CuVOSe in Pmm2, orthorhombic by PET-OMat-S (machine-learned potential) (remark: doubtful: it relaxed to a cell whose proportions differ from the given one's by over 8%) => bulk modulus K 88 GPa
HfZrO4 in P21/m, +1% uniaxial strain along [100] by DFT (PBEsol) => ΔE vs. the undeformed cell 0.879 meV/atom, uniaxial stress (tension positive) 2.955 GPa
InAlN2 in P3m1, -2% biaxial strain in the (10-10) plane by DFT (PBEsol) => unit cell dimension c 5.340 Å, ρ 5.597 g/cc, avg. NN distance rNN 1.934 Å, shortest N–neighbor distance in the first coordination shell 1.848 Å, longest N–neighbour distance in the first coordination sphere 2.151 Å, εzz (z normal to the (101̄0) plane) 1.637 %
Pb₅C₃Ge₂ in R3m, rhombohedral by PET-OMAD-S (machine-learned potential) => cell volume per atom 23 Å^3/atom